[PET-OMAD-S (machine-learned potential)] Cd7Pd (Pmm2, No. 25): VRH shear modulus G = 24.44 GPa, Young's modulus (Voigt–Reuss–Hill average) = 65.87 GPa
[PBE+D3(BJ)] AlB5As6 (P-6m2) (remark: doubtful): VRH shear modulus G = 36.04 GPa, Young's modulus (Voigt–Reuss–Hill average) = 89.43 GPa, c11 = 286.2 GPa, c12 = 108.5 GPa, c13 = -0.86 GPa, c33 = 28.26 GPa
[DFT (PBEsol)] ZnCdSSe (P3m1, No. 156), on the lattice of HgZnSSe: VRH shear modulus G = 22.12 GPa, Young's modulus (Voigt–Reuss–Hill average) = 58.99 GPa, c11 = 89.08 GPa, c12 = 45.96 GPa, c13 = 38.47 GPa
[DFT (PBE)] SnGe2Si3N8 (Pm, No. 6): VRH shear modulus G = 79.84 GPa, Young's modulus (Voigt–Reuss–Hill average) = 204.2 GPa, Poisson's ratio (Voigt–Reuss–Hill average) = 0.279, H_V (empirical estimate) = 12.06 GPa, longitudinal sound speed in the polycrystalline material = 7.621 km s⁻¹